First-principles data

HSE06//r²SCAN+rVV10 predicts that the reaction HCl(g) → Cl(surface) + 1/2 H2(g) on diamond (100) surface, initially bare with (2×1) symmetric dimers, with 2.0 × 10¹⁴ Cl atoms/cm² adsorbed (surface unit cell of 1.01 nm²) (remark: r2SCAN+rVV10 missed its lab check on metals; r2SCAN+rVV10's magnetism here may be an artefact) has a mean reaction energy between zero coverage and this coverage of -1.07 eV.
r²SCAN+rVV10 gives the reaction H(surface) + HBr(g) → Br(surface) + H2(g) on 4H-SiC(0001), with one H on each top Si atom, after replacing 6.1 H per nm² by Br (0.98 nm² cell) (remark: this method missed its lab check on metals; on the hexagonally stacked one of this polytype's two terraces) a mean reaction energy between zero coverage and this coverage of -0.74 eV and an interval-averaged reaction energy (coverage from 3.1/nm² to the current coverage) of -0.53 eV.